DFT results

| Formula | Method | Remark | E_seg relative to the most stable bulk Nb site (negative = bound) [eV] |
|---|---|---|---|
| Co diffusion along the Σ5 (310)[001] symmetric tilt grain boundary in bcc Nb | DFT-PBEsol | the same calculation in r2SCAN missed its lab check; metastable, as the host can rebuild around the defect | -0.16 |